First-principles data

compound, symmetry, case, functional, remark, surface formation energy [J m⁻²]
LaYAgAl, F-43m, "(110) surface, 5.2 Å film", HSE, doubtful: it includes the strain energy of another functional's geometry, 0.95
AgIBr2, C2/m, "(1 0 0) slab, t_film = 14.7 Å", SevenNet-0+D3(BJ) (machine-learned potential), -, 0.18
AgSbS, Pnma, "(100) surface, 6.2 Å film", PET-MAD-S 1.6 (machine-learned potential), -, 0.24
TaNbPd, P4/nmm, "(1 0 0) slab, t_film = 8.2 Å", r²SCAN, -, 2.64